{"compound": "reaction 6 Ni(s) + Si2H6(g) → 2 Ni3Si(s) + 3 H2(g)", "method": "r2SCAN+rVV10//rev-vdW-DF2", "remark": "not checked against measurements", "electronic energy change of the reaction, ΔE [eV]": -4.04, "reaction Gibbs energy at 200 °C with all gaseous species at partial pressures of 1 bar [eV]": -5.07, "reaction Gibbs energy at 300 °C with all gaseous species at partial pressures of 1 bar [eV]": -5.26, "reaction Gibbs energy at 400 °C with all gaseous species at partial pressures of 1 bar [eV]": -5.46}
{"compound": "the reaction Mo((CH3)3CN)2(N(CH3)2)2(g) + 2 SiH4(g) → MoSi2(s) + (CH3)3CNH2(g) + CH3C(CH2)CH3(g) + 2 CH3NCH2(g) + 9/2 H2(g) + 1/2 N2(g)", "method": "rev-vdW-DF2", "remark": "this method missed its lab check, putting depositions too far uphill", "electronic energy change of the reaction, ΔE [eV]": 0.62, "reaction Gibbs energy at 200 °C with all gaseous species at partial pressures of 1 bar [eV]": -3.64, "reaction Gibbs energy at 300 °C with all gaseous species at partial pressures of 1 bar [eV]": -4.43, "reaction Gibbs energy at 400 °C with all gaseous species at partial pressures of 1 bar [eV]": -5.23}
{"compound": "reaction Sc(Me-amd)3(g) + SiH3N(CH3)2(g) → ScSi(s) + CH3NCH2(g) + 3 C2H4(g) + 6 HCN(g) + 13/2 H2(g)", "system": "Me-amd: N,N'-dimethylacetamidinate", "method": "optB88-vdW//rev-vdW-DF2", "remark": "this method missed its lab check, putting depositions too far uphill", "electronic energy change of the reaction, ΔE [eV]": 15.70, "reaction Gibbs energy at 200 °C with all gaseous species at partial pressures of 1 bar [eV]": 4.06, "reaction Gibbs energy at 300 °C with all gaseous species at partial pressures of 1 bar [eV]": 2.02, "reaction Gibbs energy at 400 °C with all gaseous species at partial pressures of 1 bar [eV]": -0.01}
{"compound": "reaction MoH2Cp2(g) + 7 NH3(g) → MoN(s) + 2 C2H2(g) + 6 HCN(g) + 23/2 H2(g)", "method": "optB88-vdW//rev-vdW-DF2", "remark": "this method missed its lab check, putting depositions too far uphill", "electronic energy change of the reaction, ΔE [eV]": 15.29, "reaction Gibbs energy at 200 °C with all gaseous species at partial pressures of 1 bar [eV]": 5.16, "reaction Gibbs energy at 300 °C with all gaseous species at partial pressures of 1 bar [eV]": 3.59, "reaction Gibbs energy at 400 °C with all gaseous species at partial pressures of 1 bar [eV]": 1.99}
{"compound": "reaction Ir(C2H4)2(acac)(g) + 13/2 H2(g) → Ir(s) + 2 CO(g) + 7 CH4(g)", "system": "acac: acetylacetonate", "method": "r2SCAN+rVV10//rev-vdW-DF2", "remark": "this method missed its lab check, putting depositions too far uphill", "electronic energy change of the reaction, ΔE [eV]": -5.49, "reaction Gibbs energy at 200 °C with all gaseous species at partial pressures of 1 bar [eV]": -6.37, "reaction Gibbs energy at 300 °C with all gaseous species at partial pressures of 1 bar [eV]": -6.69, "reaction Gibbs energy at 400 °C with all gaseous species at partial pressures of 1 bar [eV]": -6.99}
{"compound": "the reaction Ni(iPr-dad)2(g) + SiCl4(g) + 8 H2(g) → NiSi(s) + 4 CH3CHCH2(g) + 2 C2H4(g) + 4 HCl(g) + 4 NH3(g)", "system": "iPr-dad: 1,4-diisopropyl-1,4-diazabutadiene", "method": "optB88-vdW//rev-vdW-DF2", "remark": "this method missed its lab check, putting depositions too far uphill", "electronic energy change of the reaction, ΔE [eV]": 2.65, "reaction Gibbs energy at 200 °C with all gaseous species at partial pressures of 1 bar [eV]": -1.20, "reaction Gibbs energy at 300 °C with all gaseous species at partial pressures of 1 bar [eV]": -2.13, "reaction Gibbs energy at 400 °C with all gaseous species at partial pressures of 1 bar [eV]": -3.02}
{"compound": "the reaction Ni(acac)2(g) → Ni(s) + 5/2 C2H4(g) + 4 CO(g) + CH4(g)", "system": "acac: acetylacetonate", "method": "r2SCAN+rVV10//rev-vdW-DF2", "remark": "this method missed its lab check, putting depositions too far uphill", "electronic energy change of the reaction, ΔE [eV]": 6.41, "reaction Gibbs energy at 200 °C with all gaseous species at partial pressures of 1 bar [eV]": 0.95, "reaction Gibbs energy at 300 °C with all gaseous species at partial pressures of 1 bar [eV]": -0.07, "reaction Gibbs energy at 400 °C with all gaseous species at partial pressures of 1 bar [eV]": -1.07}
{"compound": "reaction Ni(iPr-amd)2(g) + 4 SiH2Cl2(g) → NiSi2(s) + 2 SiCl2(g) + 6 C2H4(g) + 4 HCN(g) + 5 H2(g) + 4 HCl(g)", "system": "iPr-amd: N,N'-diisopropylacetamidinate", "method": "rev-vdW-DF2", "remark": "this method missed its lab check, putting depositions too far uphill", "electronic energy change of the reaction, ΔE [eV]": 16.51, "reaction Gibbs energy at 200 °C with all gaseous species at partial pressures of 1 bar [eV]": 3.43, "reaction Gibbs energy at 300 °C with all gaseous species at partial pressures of 1 bar [eV]": 1.08, "reaction Gibbs energy at 400 °C with all gaseous species at partial pressures of 1 bar [eV]": -1.27}
{"compound": "conversion of W(CO)6(g) + 18/5 CH3CH(CH3)OH(g) into W(s) + 24/5 CH3C(CH3)O(g) + 12/5 CO2(g)", "method": "RPBE//rev-vdW-DF2", "remark": "this method missed its lab check, putting depositions too far uphill", "electronic energy change of the reaction, ΔE [eV]": -1.12, "reaction Gibbs energy at 200 °C with all gaseous species at partial pressures of 1 bar [eV]": -3.22, "reaction Gibbs energy at 300 °C with all gaseous species at partial pressures of 1 bar [eV]": -3.61, "reaction Gibbs energy at 400 °C with all gaseous species at partial pressures of 1 bar [eV]": -4.00}
{"compound": "reaction Ti(CH3)2Cp2(g) + 1/3 Si3H8(g) → TiSi(s) + 16/7 CpH(g) + 4/3 H2(g) + 4/7 CH4(g)", "method": "rev-vdW-DF2", "remark": "this method missed its lab check, putting depositions too far uphill", "electronic energy change of the reaction, ΔE [eV]": 0.45, "reaction Gibbs energy at 200 °C with all gaseous species at partial pressures of 1 bar [eV]": -1.44, "reaction Gibbs energy at 300 °C with all gaseous species at partial pressures of 1 bar [eV]": -1.81, "reaction Gibbs energy at 400 °C with all gaseous species at partial pressures of 1 bar [eV]": -2.16}
{"compound": "reaction TiCl4(g) + 1/2 H2(g) + NH3(g) → TiN(s) + 4 HCl(g)", "method": "optB88-vdW//rev-vdW-DF2", "remark": "this method missed its lab check, putting depositions too far uphill", "electronic energy change of the reaction, ΔE [eV]": 1.97, "reaction Gibbs energy at 200 °C with all gaseous species at partial pressures of 1 bar [eV]": 0.87, "reaction Gibbs energy at 300 °C with all gaseous species at partial pressures of 1 bar [eV]": 0.70, "reaction Gibbs energy at 400 °C with all gaseous species at partial pressures of 1 bar [eV]": 0.52}
{"compound": "reaction 1/3 [CuCl]3(g) + 1/2 H2(g) → Cu(s) + HCl(g)", "method": "rev-vdW-DF2", "remark": "this method missed its lab check, putting depositions too far uphill", "electronic energy change of the reaction, ΔE [eV]": -0.24, "reaction Gibbs energy at 200 °C with all gaseous species at partial pressures of 1 bar [eV]": -0.30, "reaction Gibbs energy at 300 °C with all gaseous species at partial pressures of 1 bar [eV]": -0.31, "reaction Gibbs energy at 400 °C with all gaseous species at partial pressures of 1 bar [eV]": -0.33}
{"compound": "the reaction Pt(CH3)2(cod)(g) + 10 NH3(g) → Pt(s) + 10 HCN(g) + 19 H2(g)", "system": "cod: 1,5-cyclooctadiene", "method": "optB88-vdW//rev-vdW-DF2", "remark": "this method missed its lab check, putting depositions too far uphill", "electronic energy change of the reaction, ΔE [eV]": 21.10, "reaction Gibbs energy at 200 °C with all gaseous species at partial pressures of 1 bar [eV]": 5.31, "reaction Gibbs energy at 300 °C with all gaseous species at partial pressures of 1 bar [eV]": 2.91, "reaction Gibbs energy at 400 °C with all gaseous species at partial pressures of 1 bar [eV]": 0.46}
{"compound": "reaction NbCp(CO)4(g) + 4 SiH3Cl(g) → NbSi2(s) + 2 SiH2Cl2(g) + 5/3 CH3CCH(g) + 4 CO(g) + 19/6 H2(g)", "method": "RPBE//rev-vdW-DF2", "remark": "this method missed its lab check, putting depositions too far uphill", "electronic energy change of the reaction, ΔE [eV]": 3.52, "reaction Gibbs energy at 200 °C with all gaseous species at partial pressures of 1 bar [eV]": -0.58, "reaction Gibbs energy at 300 °C with all gaseous species at partial pressures of 1 bar [eV]": -1.37, "reaction Gibbs energy at 400 °C with all gaseous species at partial pressures of 1 bar [eV]": -2.16}
{"compound": "reaction Co(CO)3(NO)(g) → Co(s) + 3 CO(g) + NO(g)", "method": "optB88-vdW//rev-vdW-DF2", "remark": "this method missed its lab check, putting depositions too far uphill", "electronic energy change of the reaction, ΔE [eV]": 3.76, "reaction Gibbs energy at 200 °C with all gaseous species at partial pressures of 1 bar [eV]": 1.55, "reaction Gibbs energy at 300 °C with all gaseous species at partial pressures of 1 bar [eV]": 1.14, "reaction Gibbs energy at 400 °C with all gaseous species at partial pressures of 1 bar [eV]": 0.73}
{"compound": "the reaction ZrBr4(g) + 4 SiH2Cl2(g) → ZrSi2(s) + 2 SiCl2(g) + 4 HBr(g) + 4 HCl(g)", "method": "r2SCAN+rVV10//rev-vdW-DF2", "remark": "this method missed its lab check, putting depositions too far uphill", "electronic energy change of the reaction, ΔE [eV]": 10.32, "reaction Gibbs energy at 200 °C with all gaseous species at partial pressures of 1 bar [eV]": 6.97, "reaction Gibbs energy at 300 °C with all gaseous species at partial pressures of 1 bar [eV]": 6.33, "reaction Gibbs energy at 400 °C with all gaseous species at partial pressures of 1 bar [eV]": 5.69}
{"compound": "the reaction NiCp2(g) + 5 AlH3(N(CH3)3)(g) → NiAl3(s) + 2 AlCp(g) + 5 N(CH3)3(g) + 15/2 H2(g)", "method": "optB88-vdW//rev-vdW-DF2", "remark": "this method missed its lab check, putting depositions too far uphill", "electronic energy change of the reaction, ΔE [eV]": -0.29, "reaction Gibbs energy at 200 °C with all gaseous species at partial pressures of 1 bar [eV]": -5.52, "reaction Gibbs energy at 300 °C with all gaseous species at partial pressures of 1 bar [eV]": -6.54, "reaction Gibbs energy at 400 °C with all gaseous species at partial pressures of 1 bar [eV]": -7.56}
{"compound": "reaction 2 Al(CH3CH(CH2)CH3)3(g) + Cu(acac)2(g) → CuAl2(s) + 3/2 CH3CHCHC(CH3)O(g) + 6 CH3C(CH2)CH3(g) + 5/2 CO(g) + 4 H2(g)", "system": "acac: acetylacetonate", "method": "optB88-vdW//rev-vdW-DF2", "remark": "this method missed its lab check, putting depositions too far uphill", "electronic energy change of the reaction, ΔE [eV]": 6.97, "reaction Gibbs energy at 200 °C with all gaseous species at partial pressures of 1 bar [eV]": -2.21, "reaction Gibbs energy at 300 °C with all gaseous species at partial pressures of 1 bar [eV]": -3.85, "reaction Gibbs energy at 400 °C with all gaseous species at partial pressures of 1 bar [eV]": -5.50}
{"compound": "reaction MoOCl4(g) + 4/3 NH3(g) → Mo(s) + 1/6 N2(g) + NO(g) + 4 HCl(g)", "method": "r2SCAN+rVV10//rev-vdW-DF2", "remark": "this method missed its lab check, putting depositions too far uphill", "electronic energy change of the reaction, ΔE [eV]": 5.48, "reaction Gibbs energy at 200 °C with all gaseous species at partial pressures of 1 bar [eV]": 3.22, "reaction Gibbs energy at 300 °C with all gaseous species at partial pressures of 1 bar [eV]": 2.84, "reaction Gibbs energy at 400 °C with all gaseous species at partial pressures of 1 bar [eV]": 2.46}
{"compound": "reaction 10 Ti(CH3)Cl3(g) + Si2Cl6(g) + 5 H2(g) → TiSi2(s) + 9 TiCl4(g) + 10 CH4(g)", "method": "optB88-vdW//rev-vdW-DF2", "remark": "this method missed its lab check, putting depositions too far uphill", "electronic energy change of the reaction, ΔE [eV]": -10.62, "reaction Gibbs energy at 200 °C with all gaseous species at partial pressures of 1 bar [eV]": -10.34, "reaction Gibbs energy at 300 °C with all gaseous species at partial pressures of 1 bar [eV]": -10.46, "reaction Gibbs energy at 400 °C with all gaseous species at partial pressures of 1 bar [eV]": -10.55}
{"compound": "reaction ZrCpCl3(g) + 7 Al(C2H5)3(g) → ZrAl3(s) + Al(C2H5)2Cp(g) + 3 AlCl(g) + 19 C2H4(g) + 19/2 H2(g)", "method": "RPBE//rev-vdW-DF2", "remark": "this method missed its lab check, putting depositions too far uphill", "electronic energy change of the reaction, ΔE [eV]": 18.98, "reaction Gibbs energy at 200 °C with all gaseous species at partial pressures of 1 bar [eV]": 1.07, "reaction Gibbs energy at 300 °C with all gaseous species at partial pressures of 1 bar [eV]": -2.09, "reaction Gibbs energy at 400 °C with all gaseous species at partial pressures of 1 bar [eV]": -5.21}
{"compound": "reaction 2 Ni(PF3)4(g) + 3/2 [AlCl3]2(g) + 9/2 H2(g) → Ni2Al3(s) + 8 PF3(g) + 9 HCl(g)", "method": "rev-vdW-DF2", "remark": "this method missed its lab check, putting depositions too far uphill", "electronic energy change of the reaction, ΔE [eV]": 11.59, "reaction Gibbs energy at 200 °C with all gaseous species at partial pressures of 1 bar [eV]": 4.35, "reaction Gibbs energy at 300 °C with all gaseous species at partial pressures of 1 bar [eV]": 2.95, "reaction Gibbs energy at 400 °C with all gaseous species at partial pressures of 1 bar [eV]": 1.58}
{"compound": "reaction Hf(CH3O)(MeCp)2(CH3)(g) + 1/2 Si2H6(g) → HfSi(s) + 2 cyclo[C(CH2)CHCHCHCH](g) + HCHO(g) + 5/2 H2(g) + CH4(g)", "method": "rev-vdW-DF2", "remark": "this method missed its lab check, putting depositions too far uphill", "electronic energy change of the reaction, ΔE [eV]": 4.85, "reaction Gibbs energy at 200 °C with all gaseous species at partial pressures of 1 bar [eV]": 1.18, "reaction Gibbs energy at 300 °C with all gaseous species at partial pressures of 1 bar [eV]": 0.52, "reaction Gibbs energy at 400 °C with all gaseous species at partial pressures of 1 bar [eV]": -0.14}
{"compound": "the reaction 68/5 Ti5Si3(s) + Ti(C6H6)2(g) → 51/5 Ti5Si4(s) + 6 TiH2(s) + 12 TiC(s)", "method": "optB88-vdW//rev-vdW-DF2", "remark": "this method missed its lab check, putting depositions too far uphill", "electronic energy change of the reaction, ΔE [eV]": -22.56, "reaction Gibbs energy at 200 °C with all gaseous species at partial pressures of 1 bar [eV]": -21.52, "reaction Gibbs energy at 300 °C with all gaseous species at partial pressures of 1 bar [eV]": -21.08, "reaction Gibbs energy at 400 °C with all gaseous species at partial pressures of 1 bar [eV]": -20.62}
{"compound": "the reaction 40/13 ZrAl3(s) + Zr(N(CH3)2)4(g) → 17/13 Al4C3(s) + 4 AlN(s) + 53/13 ZrC(s) + 12 H2(g)", "method": "RPBE//rev-vdW-DF2", "remark": "this method missed its lab check, putting depositions too far uphill", "electronic energy change of the reaction, ΔE [eV]": -5.48, "reaction Gibbs energy at 200 °C with all gaseous species at partial pressures of 1 bar [eV]": -13.32, "reaction Gibbs energy at 300 °C with all gaseous species at partial pressures of 1 bar [eV]": -14.39, "reaction Gibbs energy at 400 °C with all gaseous species at partial pressures of 1 bar [eV]": -15.49}
{"compound": "reaction Ti(CH3)2Cp2(g) + 5 Al(CH3)3(g) + 17/2 H2(g) → Al3Ti(s) + 2 AlCp(g) + 17 CH4(g)", "method": "RPBE//rev-vdW-DF2", "remark": "this method missed its lab check, putting depositions too far uphill", "electronic energy change of the reaction, ΔE [eV]": -10.97, "reaction Gibbs energy at 200 °C with all gaseous species at partial pressures of 1 bar [eV]": -11.11, "reaction Gibbs energy at 300 °C with all gaseous species at partial pressures of 1 bar [eV]": -11.41, "reaction Gibbs energy at 400 °C with all gaseous species at partial pressures of 1 bar [eV]": -11.64}
{"compound": "reaction 5 W(s) + W(CH3)6(g) → 6 WC(s) + 9 H2(g)", "method": "r2SCAN+rVV10//rev-vdW-DF2", "remark": "this method missed its lab check, putting depositions too far uphill", "electronic energy change of the reaction, ΔE [eV]": -2.99, "reaction Gibbs energy at 200 °C with all gaseous species at partial pressures of 1 bar [eV]": -8.71, "reaction Gibbs energy at 300 °C with all gaseous species at partial pressures of 1 bar [eV]": -9.55, "reaction Gibbs energy at 400 °C with all gaseous species at partial pressures of 1 bar [eV]": -10.39}
{"compound": "the reaction Co(Me-amd)2(g) + 2 SiH3CH3(g) → CoSi2(s) + 2 CH3CHNCH3(g) + C2H4(g) + 2 HCN(g) + 5 H2(g)", "system": "Me-amd: N,N'-dimethylacetamidinate", "method": "optB88-vdW//rev-vdW-DF2", "remark": "this method missed its lab check, putting depositions too far uphill", "electronic energy change of the reaction, ΔE [eV]": 3.01, "reaction Gibbs energy at 200 °C with all gaseous species at partial pressures of 1 bar [eV]": -1.96, "reaction Gibbs energy at 300 °C with all gaseous species at partial pressures of 1 bar [eV]": -2.82, "reaction Gibbs energy at 400 °C with all gaseous species at partial pressures of 1 bar [eV]": -3.70}
{"compound": "reaction Ti(CH3CH(CH3)O)4(g) + 5 AlH(CH3)2(g) → TiAl(s) + 4 Al(CH3CH(CH3)O)(CH3)2(g) + 3/2 H2(g) + 2 CH4(g)", "method": "rev-vdW-DF2", "remark": "this method missed its lab check, putting depositions too far uphill", "electronic energy change of the reaction, ΔE [eV]": -3.61, "reaction Gibbs energy at 200 °C with all gaseous species at partial pressures of 1 bar [eV]": -3.75, "reaction Gibbs energy at 300 °C with all gaseous species at partial pressures of 1 bar [eV]": -3.85, "reaction Gibbs energy at 400 °C with all gaseous species at partial pressures of 1 bar [eV]": -3.93}
{"compound": "HfI4(g) + 4 SiH4(g) → HfSi2(s) + 2 SiI2(g) + 8 H2(g)", "method": "r2SCAN+rVV10//rev-vdW-DF2", "remark": "this method missed its lab check, putting depositions too far uphill", "electronic energy change of the reaction, ΔE [eV]": 3.55, "reaction Gibbs energy at 200 °C with all gaseous species at partial pressures of 1 bar [eV]": 0.49, "reaction Gibbs energy at 300 °C with all gaseous species at partial pressures of 1 bar [eV]": -0.08, "reaction Gibbs energy at 400 °C with all gaseous species at partial pressures of 1 bar [eV]": -0.67}
{"compound": "reaction Al(CH3CH(CH2)CH3)3(g) + 1/2 [Cu(iPr-amd)]2(g) → CuAl(s) + HiPr-amd(g) + 3 CH3C(CH2)CH3(g) + H2(g)", "system": "HiPr-amd: N,N'-diisopropylacetamidine, iPr-amd: N,N'-diisopropylacetamidinate", "method": "r2SCAN+rVV10//rev-vdW-DF2", "remark": "this method missed its lab check, putting depositions too far uphill", "electronic energy change of the reaction, ΔE [eV]": 1.04, "reaction Gibbs energy at 200 °C with all gaseous species at partial pressures of 1 bar [eV]": -1.94, "reaction Gibbs energy at 300 °C with all gaseous species at partial pressures of 1 bar [eV]": -2.49, "reaction Gibbs energy at 400 °C with all gaseous species at partial pressures of 1 bar [eV]": -3.04}
{"compound": "the reaction 2 Cu(s) + H2O2(g) → Cu2O(s) + H2O(g)", "method": "r2SCAN+rVV10//rev-vdW-DF2", "remark": "not checked against measurements", "electronic energy change of the reaction, ΔE [eV]": -2.62, "reaction Gibbs energy at 200 °C with all gaseous species at partial pressures of 1 bar [eV]": -2.61, "reaction Gibbs energy at 300 °C with all gaseous species at partial pressures of 1 bar [eV]": -2.61, "reaction Gibbs energy at 400 °C with all gaseous species at partial pressures of 1 bar [eV]": -2.60}